DFT results

intermetallic SrAg5Cd in I-4m2
functional: PBEsol
compression modulus: 78 GPa